TiPtBe (Pnma) by r²SCAN => magnetization M 0.00 Bohr magnetons per atom
CaIn2As2 (P63/mmc, No. 194) by HSE06 => computed E_g 0.56 eV